| Compound | Case | Method | Work function [eV] |
|---|---|---|---|
| MgFe$_2$O$_3$ | slab cut parallel to the (001) plane, about 13 Å thick, with Ni for the outermost Fe | PBEsol | 4.6 |